DFT results

When gaseous NiCp(allyl)⁺ (rearranged, cation of: (allyl)(cyclopentadienyl)nickel) is calculated with ωB97M-V//ωB97X-D3(BJ), the 2S+1 (ground state) is 2.
We ran ωB97M-V//ωB97X-D3(BJ) on gaseous HfCp2Me⁻ (anion of: bis(cyclopentadienyl)(methyl)hafnium) (remark: more diffuse functions might bind the anion more) and found that its 2S+1 (ground state) is 1.
We ran ωB97M-V//ωB97X-D3(BJ) on gaseous Ru(allyl)(CO)2⁻ (anion of: (allyl)dicarbonylruthenium) and found that its 2S+1 (ground state) is 1.
We ran ωB97M-V//ωB97X-D3(BJ) on gaseous MoMeCl2⁻ (anion of: dichloro(methyl)molybdenum) and found that its 2S+1 (ground state) is 5.
When gaseous Hf(OMe)2⁻ (anion of: dimethoxohafnium) is calculated with ωB97M-V//ωB97X-D3(BJ), the 2S+1 (ground state) is 2.
We ran ωB97M-V//ωB97X-D3(BJ) on gaseous RhCl2(OH) (name: dichloro(hydroxo)rhodium) (remark: a ground state's spin is unsure) and found that its 2S+1 (ground state) is 1.
When gaseous IrF2 (name: iridium difluoride) is calculated with ωB97M-V//ωB97X-D3(BJ), the 2S+1 (ground state) is 4.
When gaseous OsMe2 (name: dimethylosmium) is calculated with ωB97M-V//ωB97X-D3(BJ), the 2S+1 (ground state) is 3.
We ran ωB97M-V//ωB97X-D3(BJ) on gaseous SiMe(NC4H8) (name: methyl(pyrrolidino)silicon) and found that its 2S+1 (ground state) is 1.
We ran ωB97M-V//ωB97X-D3(BJ) on gaseous FeI(CO)2⁻ (anion of: dicarbonyliodoiron) (remark: spin-contaminated) and found that its 2S+1 (ground state) is 3.
When gaseous SnH2Ph⁺ (cation of: dihydrido(phenyl)tin) is calculated with ωB97M-V//ωB97X-D3(BJ), the 2S+1 (ground state) is 1.
When gaseous CrO⁺ (cation of: chromium monoxide) is calculated with ωB97M-V//ωB97X-D3(BJ), the 2S+1 (ground state) is 4.
When gaseous MoCl2(OH) (name: dichloro(hydroxo)molybdenum) is calculated with ωB97M-V//ωB97X-D3(BJ), the 2S+1 (ground state) is 4.
When gaseous SiBr⁻ (anion of: bromosilylidyne radical) is calculated with ωB97M-V//ωB97X-D3(BJ), the 2S+1 (ground state) is 3.
We ran ωB97M-V//PBE0-D3(BJ) on gaseous BMe and found that its ground-state 2S+1 is 1.
When gaseous TeOCl⁺ (cation of: chlorooxotellurium) is calculated with ωB97M-V//ωB97X-D3(BJ), the 2S+1 (ground state) is 1.